{"compound": "rhombohedral scandium magnesium selenide (Sc2MgSe4)", "space_group": "#160", "method": "SevenNet-l3i5 (machine-learned potential)", "remark": "without LO-TO splitting", "highest phonon wavenumber at q = 0 (without LO–TO splitting) [cm^-1]": 287}
{"compound": "HfVNi2Ge4", "space_group": "P4mm", "system": "on the lattice of HfTiNi2Ge4", "method": "PBEsol+DMFT", "maximum long-time d-shell magnetic moment in the paramagnetic phase [μB]": 0.640, "largest instantaneous d-shell magnetic moment [μB]": 2.033, "quasiparticle mass enhancement 1/Z": 1.405}
{"compound": "tetragonal YScCdAg intermetallic", "space_group": "#99", "method": "GGA-PBEsol", "(ρλ)_ab [10⁻¹⁶ Ω m²]": 11.83, "ρλ product along [001] [10⁻¹⁶ Ω m²]": 19.26}
{"compound": "tetragonal strontium hafnium platinum arsenide (SrHfPtAs2)", "space_group": "#119", "method": "GGA-PBEsol", "lowest optical phonon frequency at Γ (imaginary shown as negative) [cm^-1]": 44.00}
{"compound": "Mg4Bi", "space_group": "P-3m1", "method": "PET-OMat-S (machine-learned potential)", "C44 [GPa]": 13.92, "polycrystalline Poisson's ratio ν (Hill average)": 0.319, "speed of sound (longitudinal, polycrystalline) [km s⁻¹]": 3.934, "transverse wave speed cT in a polycrystalline solid [km s⁻¹]": 2.026, "θD^el [K]": 229.8}
{"compound": "rhombohedral lanthanum yttrium scandium oxide (La2YScO6)", "space_group": "#146", "method": "GGA-PBEsol", "formation energy from the elements [eV/atom]": -3.48}
{"compound": "ZrMn2O6", "space_group": "P-31m", "method": "HSE06", "remark": "not the ground state", "unit-cell parameter a [angstrom]": 4.837, "lattice parameter c [angstrom]": 4.556, "mass density [g cm⁻³]": 5.345, "average nearest-neighbor distance [angstrom]": 1.902, "minimum first-shell distance around Mn [angstrom]": 1.876, "distance from manganese to the furthest atom in its first coordination sphere [angstrom]": 1.876}
{"compound": "orthorhombic IrPtAl2 intermetallic", "space_group": "#47", "method": "GGA-PBEsol", "remark": "without LO-TO splitting", "highest phonon wavenumber at q = 0 (without LO–TO splitting) [cm^-1]": 406}
{"compound": "rhombohedral tungsten molybdenum tin germanide (W3Mo3SnGe)", "space_group": "#146", "method": "mBEEF", "mean density of states in a window of roughly ±0.2 eV centred on EF [states/eV per atom]": 0.481}
{"compound": "tetragonal titanium molybdenum carbide (Ti2Mo2C3)", "space_group": "#139", "method": "PET-OMat-S (machine-learned potential)", "C44 [GPa]": 105.4, "polycrystalline Poisson's ratio ν (Hill average)": 0.266, "speed of sound (longitudinal, polycrystalline) [km s⁻¹]": 7.790, "transverse wave speed cT in a polycrystalline solid [km s⁻¹]": 4.397, "θD^el [K]": 643.3}
{"compound": "hexagonal SrHgSn intermetallic", "space_group": "#186", "system": "+1% uniaxial strain along [0001]", "method": "rev-vdW-DF2", "average volume per atom [Å³/atom]": 30.2}
{"compound": "trigonal AsSeCl", "space_group": "#156", "system": "at 4 GPa", "method": "HSE06+D3", "average volume per atom [Å³/atom]": 21.6}